Simulation summary

## orthorhombic CuPd₅AuSn (Amm2)
PET-MAD-S 1.6 (machine-learned potential) results
Hill shear modulus: 41.00 GPa
Young's modulus (Voigt–Reuss–Hill average): 112.8 GPa
highest phonon frequency at q = 0 for the cell used in the calculation: 202.8 cm^-1
formation energy referenced to the P6̄m2 phases of Cu₆AuSn and Pd₆AuSn: -32.47 meV per atom
Hill-averaged Poisson ratio: 0.375
longitudinal sound speed in the polycrystalline material: 4.110 km s⁻¹

## InAlS3 (Cmc21)
rVV10 results
Hill shear modulus: 16.55 GPa
Young's modulus (Voigt–Reuss–Hill average): 43.57 GPa
Hill-averaged Poisson ratio: 0.317

## orthorhombic Bi₂SbTe₄ (Imma)
MACE-MPA-0 (machine-learned potential) results
Hill shear modulus: 17.03 GPa
Young's modulus (Voigt–Reuss–Hill average): 43.34 GPa
highest phonon frequency at q = 0 for the cell used in the calculation: 130.4 cm^-1
formation energy referenced to the Cmmm phases of Bi₃Te₄ and Sb₃Te₄: -0.424 meV per atom
Hill-averaged Poisson ratio: 0.272
longitudinal sound speed in the polycrystalline material: 2.799 km s⁻¹

## monoclinic Ru₃Ni₂Cu (C2)
PET-OMat-S (machine-learned potential) results
Hill shear modulus: 99.14 GPa
Young's modulus (Voigt–Reuss–Hill average): 258.9 GPa
Hill-averaged Poisson ratio: 0.305
longitudinal sound speed in the polycrystalline material: 5.760 km s⁻¹
transverse wave speed c_T in a polycrystalline solid: 3.048 km s⁻¹
Debye temperature from elastic constants: 436.4 K

## orthorhombic MgSc₆Cu₅ (Cmmm)
MACE-MPA-0 (machine-learned potential) results
Hill shear modulus: 35.29 GPa
Young's modulus (Voigt–Reuss–Hill average): 90.78 GPa
Hill-averaged Poisson ratio: 0.286
longitudinal sound speed in the polycrystalline material: 5.014 km s⁻¹
transverse wave speed c_T in a polycrystalline solid: 2.745 km s⁻¹
Debye temperature from elastic constants: 347.2 K

## orthorhombic Pd₅AgAu₂ (Cmmm)
EAM (force field) results
Hill shear modulus: 39.89 GPa
Young's modulus (Voigt–Reuss–Hill average): 111.1 GPa
highest phonon frequency at q = 0 for the cell used in the calculation: 189.5 cm^-1
formation energy referenced to the Cmmm phases of Pd₅Ag₃ and Pd₅Au₃: -6.950 meV per atom
Hill-averaged Poisson ratio: 0.393
longitudinal sound speed in the polycrystalline material: 4.035 km s⁻¹

## rhombohedral CuAl₄ (R3̄m)
PET-OMAD-S (machine-learned potential) results
Hill shear modulus: 29.61 GPa
Young's modulus (Voigt–Reuss–Hill average): 79.09 GPa
elastic stiffness constant C11: 122.0 GPa
elastic stiffness constant C12: 51.60 GPa
elastic stiffness constant C13: 61.66 GPa
elastic stiffness constant C33: 129.4 GPa

## PdPt2NiGe2 (P3m1)
MACE-MPA-0 (machine-learned potential) results
Hill shear modulus: 37.35 GPa
Young's modulus (Voigt–Reuss–Hill average): 103.1 GPa
elastic stiffness constant C11: 218.7 GPa
elastic stiffness constant C12: 148.6 GPa
elastic stiffness constant C13: 118.3 GPa
elastic stiffness constant C33: 144.6 GPa

## orthorhombic Ga₅Sb₃Se₃ (Pmm2)
PET-OMAD-S (machine-learned potential) results
Hill shear modulus: 18.01 GPa
Young's modulus (Voigt–Reuss–Hill average): 45.57 GPa
highest phonon frequency at q = 0 for the cell used in the calculation: 269.1 cm^-1
Hill-averaged Poisson ratio: 0.265
longitudinal sound speed in the polycrystalline material: 3.296 km s⁻¹
transverse wave speed c_T in a polycrystalline solid: 1.863 km s⁻¹

## tetragonal Y₄SiGeS₂ (I4̄m2)
MACE-MPA-0 (machine-learned potential) results
Hill shear modulus: 45.72 GPa
Young's modulus (Voigt–Reuss–Hill average): 114.1 GPa
elastic stiffness constant C11: 186.8 GPa
elastic stiffness constant C12: 22.66 GPa
elastic stiffness constant C13: 20.39 GPa
elastic stiffness constant C33: 177.3 GPa

## PbFCl-type barium hydride chloride
vdW-DF2 results
Hill shear modulus: 18.08 GPa
Young's modulus (Voigt–Reuss–Hill average): 46.15 GPa
elastic stiffness constant C11: 61.68 GPa
elastic stiffness constant C12: 19.94 GPa
elastic stiffness constant C13: 24.70 GPa
elastic stiffness constant C33: 48.63 GPa

## rhombohedral CaPd₃Au₂ (R3̄m)
PET-OMat-S (machine-learned potential) results
Hill shear modulus: 32.81 GPa
Young's modulus (Voigt–Reuss–Hill average): 89.53 GPa
elastic stiffness constant C11: 151.5 GPa
elastic stiffness constant C12: 90.90 GPa
elastic stiffness constant C13: 82.60 GPa
elastic stiffness constant C33: 176.0 GPa

## trigonal Rh₂In₂Sn (P3̄m1)
PET-OMAD-S (machine-learned potential) results
Hill shear modulus: 48.80 GPa
Young's modulus (Voigt–Reuss–Hill average): 129.5 GPa
elastic stiffness constant C11: 187.2 GPa
elastic stiffness constant C12: 98.94 GPa
elastic stiffness constant C13: 84.52 GPa
elastic stiffness constant C33: 207.8 GPa

## RbBaBr3 (Pmmn)
PBEsol+D3(BJ) results
Hill shear modulus: 7.31 GPa
Young's modulus (Voigt–Reuss–Hill average): 19.55 GPa
Hill-averaged Poisson ratio: 0.337
longitudinal sound speed in the polycrystalline material: 2.655 km s⁻¹
transverse wave speed c_T in a polycrystalline solid: 1.317 km s⁻¹

## tetragonal TlCdF₂Cl (P4mm)
LDA results
Hill shear modulus: 10.20 GPa
Young's modulus (Voigt–Reuss–Hill average): 28.58 GPa
elastic stiffness constant C11: 93.16 GPa
elastic stiffness constant C12: 45.35 GPa

## orthorhombic NbCoPtAl (F222)
MACE-MPA-0 (machine-learned potential) results
Hill shear modulus: 61.78 GPa
Young's modulus (Voigt–Reuss–Hill average): 167.5 GPa
elastic stiffness constant C11: 249.8 GPa
elastic stiffness constant C12: 176.0 GPa
elastic stiffness constant C13: 163.9 GPa
elastic stiffness constant C33: 239.7 GPa